DFT-HSE06 run on La8Sc7MoO24 (P-1) finished: maximum local magnetic moment = 1.63 Bohr magnetons, magnetic polarization J = 0.00 T
DFT-r2SCAN run on FeRh5Al4 (P4/mmm) finished: maximum local magnetic moment = 3.42 Bohr magnetons, magnetic polarization J = 0.38 T, absolute spin polarisation at the Fermi level = 28 %, lowest energy among non-FM spin configurations, referenced to FM = 5 meV per magnetic atom
DFT-r2SCAN run on Sr8Fe3N8 (C2/m) (remark: the magnetic order is undecided) finished: maximum local magnetic moment = 2.56 Bohr magnetons, magnetic polarization J = 0.00 T, absolute spin polarisation at the Fermi level = 0.00 %, lowest energy among non-FM spin configurations, referenced to FM = -5 meV per magnetic atom
DFT-r2SCAN run on Sc11Mg9Ni4 (Cmmm) (remark: the magnetic order is undecided) finished: maximum local magnetic moment = 0.34 Bohr magnetons, magnetic polarization J = 0.04 T, absolute spin polarisation at the Fermi level = 0.00 %, lowest energy among non-FM spin configurations, referenced to FM = -1 meV per magnetic atom
DFT-r2SCAN run on Hf2Co3Ni4 (Fmmm) (remark: the magnetic order is undecided) finished: maximum local magnetic moment = 1.66 Bohr magnetons, magnetic polarization J = 0.00 T, absolute spin polarisation at the Fermi level = 0.00 %, lowest energy among non-FM spin configurations, referenced to FM = -1.4 meV per magnetic atom
r²SCAN+rVV10 run on Ce4Te3S4 (C2) (remark: the magnetic order is undecided) finished: maximum local magnetic moment = 1.00 Bohr magnetons, magnetic polarization J = 0.00 T, absolute spin polarisation at the Fermi level = 4 %, lowest energy among non-FM spin configurations, referenced to FM = -1 meV per magnetic atom
r²SCAN+D4 run on Y3C (R-3m) (remark: the magnetic order is undecided) finished: maximum local magnetic moment = 0.22 Bohr magnetons, magnetic polarization J = 0.07 T, absolute spin polarisation at the Fermi level = 23 %
BEEF-vdW run on NbFeAl (Cmcm) finished: maximum local magnetic moment = 1.84 Bohr magnetons, magnetic polarization J = 0.00 T, absolute spin polarisation at the Fermi level = 0.00 %, lowest energy among non-FM spin configurations, referenced to FM = -10 meV per magnetic atom
DFT-r2SCAN run on half-Heusler MnPtSb finished: maximum local magnetic moment = 4.12 Bohr magnetons, magnetic polarization J = 0.81 T, absolute spin polarisation at the Fermi level = 43 %, lowest energy among non-FM spin configurations, referenced to FM = 125 meV per magnetic atom [expt.: ordered moment = 4.02 μB (half-Heusler, for Mn, spin moment only, XMCD sum rules), saturation magnetisation = 0.691 T (bulk value, approximate)]
DFT-r2SCAN run on Ti (P6/mmm) (remark: the magnetic order is undecided) finished: maximum local magnetic moment = 0.46 Bohr magnetons, magnetic polarization J = 0.05 T, absolute spin polarisation at the Fermi level = 9 %, lowest energy among non-FM spin configurations, referenced to FM = -1 meV per magnetic atom
r²SCAN+rVV10 run on B35 CoSn (remark: the magnetic order is undecided) finished: maximum local magnetic moment = 0.50 Bohr magnetons, magnetic polarization J = 0.00 T, absolute spin polarisation at the Fermi level = 0.00 %, lowest energy among non-FM spin configurations, referenced to FM = -1 meV per magnetic atom
DFT-HSE06 run on MgFeGaO4 (Imma) finished: maximum local magnetic moment = 4.07 Bohr magnetons, magnetic polarization J = 0.79 T
DFT-HSE06 run on V4O7 (P-1) finished: maximum local magnetic moment = 1.48 Bohr magnetons, magnetic polarization J = 0.00 T, lowest energy among non-FM spin configurations, referenced to FM = -3 meV per magnetic atom
DFT-r2SCAN run on FeCo6Zn3 (P21/m) finished: maximum local magnetic moment = 2.99 Bohr magnetons, magnetic polarization J = 0.00 T, absolute spin polarisation at the Fermi level = 0.00 %, lowest energy among non-FM spin configurations, referenced to FM = -8 meV per magnetic atom
DFT-r2SCAN run on Eu4As2O (I4/mmm) finished: maximum local magnetic moment = 6.82 Bohr magnetons, magnetic polarization J = 1.82 T, absolute spin polarisation at the Fermi level = 99 %, lowest energy among non-FM spin configurations, referenced to FM = 9 meV per magnetic atom
DFT-r2SCAN run on BaLa2O2 (I4/mmm) finished: maximum local magnetic moment = 0.24 Bohr magnetons, magnetic polarization J = 0.00 T, absolute spin polarisation at the Fermi level = 0.00 %, lowest energy among non-FM spin configurations, referenced to FM = -7 meV per magnetic atom
r²SCAN+U run on Ba16Sc7TiMo8O48 (Fmm2) finished: maximum local magnetic moment = 1.02 Bohr magnetons, magnetic polarization J = 0.10 T, lowest energy among non-FM spin configurations, referenced to FM = 2 meV per magnetic atom
DFT-r2SCAN run on CoRh18Zn10B8 (P4/mbm) finished: maximum local magnetic moment = 2.26 Bohr magnetons, magnetic polarization J = 0.00 T, absolute spin polarisation at the Fermi level = 0.00 %, lowest energy among non-FM spin configurations, referenced to FM = -55 meV per magnetic atom
DFT-r2SCAN run on V2P5O16 (P2/c) (remark: the magnetic order is undecided) finished: maximum local magnetic moment = 1.18 Bohr magnetons, magnetic polarization J = 0.11 T, absolute spin polarisation at the Fermi level = 100 %, lowest energy among non-FM spin configurations, referenced to FM = 0.0 meV per magnetic atom
r²SCAN+U run on orthorhombic CaVO3 finished: maximum local magnetic moment = 0.75 Bohr magnetons, magnetic polarization J = 0.00 T, lowest energy among non-FM spin configurations, referenced to FM = -35 meV per magnetic atom
HSE06+D3 run on Mo7(AsF6)F42 (Immm) (remark: the magnetic order is undecided) finished: maximum local magnetic moment = 0.24 Bohr magnetons, magnetic polarization J = 0.01 T
DFT-r2SCAN run on CuCrZrS4 (Imma) finished: maximum local magnetic moment = 2.76 Bohr magnetons, magnetic polarization J = 0.00 T, lowest energy among non-FM spin configurations, referenced to FM = -14 meV per magnetic atom
r²SCAN+U run on Mg3BeFe4P16O48 (P2) finished: maximum local magnetic moment = 3.46 Bohr magnetons, magnetic polarization J = 0.00 T, lowest energy among non-FM spin configurations, referenced to FM = -2 meV per magnetic atom
DFT-HSE06 run on Ba2Cu(AsO4)2 (C2/m) finished: maximum local magnetic moment = 0.75 Bohr magnetons, magnetic polarization J = 0.00 T, lowest energy among non-FM spin configurations, referenced to FM = -7 meV per magnetic atom
r²SCAN+rVV10 run on beta-TiIr (Pm-3m) finished: maximum local magnetic moment = 0.46 Bohr magnetons, magnetic polarization J = 0.27 T, absolute spin polarisation at the Fermi level = 57 %, lowest energy among non-FM spin configurations, referenced to FM = 18.7 meV per magnetic atom
DFT-r2SCAN run on perovskite-type YRh3B (remark: the magnetic order is undecided) finished: maximum local magnetic moment = 0.19 Bohr magnetons, magnetic polarization J = 0.09 T, absolute spin polarisation at the Fermi level = 3 %, lowest energy among non-FM spin configurations, referenced to FM = 2 meV per magnetic atom
DFT-r2SCAN run on TiVN2 (P4/mmm) finished: maximum local magnetic moment = 1.44 Bohr magnetons, magnetic polarization J = 0.00 T, absolute spin polarisation at the Fermi level = 0.00 %, lowest energy among non-FM spin configurations, referenced to FM = -195 meV per magnetic atom
r²SCAN+rVV10 run on MgTi4Co5 (P4/mmm) (remark: the magnetic order is undecided) finished: maximum local magnetic moment = 1.38 Bohr magnetons, magnetic polarization J = 0.28 T, absolute spin polarisation at the Fermi level = 52 %, lowest energy among non-FM spin configurations, referenced to FM = 2 meV per magnetic atom
DFT-r2SCAN run on Gd3AlO6 (Cmc21) (remark: the magnetic order is undecided) finished: maximum local magnetic moment = 6.86 Bohr magnetons, magnetic polarization J = 0.00 T, lowest energy among non-FM spin configurations, referenced to FM = -4 meV per magnetic atom
DFT-r2SCAN run on SrLa2Fe6Si6 (I4/mmm) finished: maximum local magnetic moment = 2.44 Bohr magnetons, magnetic polarization J = 0.00 T, absolute spin polarisation at the Fermi level = 0.00 %, lowest energy among non-FM spin configurations, referenced to FM = -17 meV per magnetic atom
DFT-r2SCAN run on Zr7ReO16 (P1) finished: maximum local magnetic moment = 1.42 Bohr magnetons, magnetic polarization J = 0.00 T, lowest energy among non-FM spin configurations, referenced to FM = -3 meV per magnetic atom
DFT-PBEsol run on Hf2VAl3 (R-3m) finished: maximum local magnetic moment = 0.92 Bohr magnetons, magnetic polarization J = 0.00 T, absolute spin polarisation at the Fermi level = 0.00 %, lowest energy among non-FM spin configurations, referenced to FM = -22 meV per magnetic atom